{"compound": "cobalt monosilicide", "space_group": "Fm-3m", "method": "PET-OMat-S (machine-learned potential)", "energy per atom referenced to the P213 structure [meV atom⁻¹]": 723.9}
{"compound": "iron monosilicide", "space_group": "P63/mmc", "system": "started as NiAs type", "method": "TPSS", "remark": "doubtful: it includes the strain energy of another functional's geometry", "energy per atom referenced to the P213 structure [meV atom⁻¹]": 173.8}
{"compound": "ruthenium monosilicide", "space_group": "F-43m", "method": "WC", "energy per atom referenced to the P213 structure [meV atom⁻¹]": 1028}
{"compound": "nickel monosilicide", "space_group": "Fm-3m", "method": "LDA", "remark": "doubtful: it includes the strain energy of another functional's geometry", "energy per atom referenced to the P213 structure [meV atom⁻¹]": 493.8}
{"compound": "B2 AlPt", "space_group": "Pm-3m", "method": "PBE", "remark": "doubtful: it includes the strain energy of another functional's geometry", "energy per atom referenced to the P213 structure [meV atom⁻¹]": 112.6}
{"compound": "GeRu", "space_group": "P63/mmc", "system": "started as wurtzite", "method": "MACE-MPA-0 (machine-learned potential)", "energy per atom referenced to the P213 structure [meV atom⁻¹]": 488.8}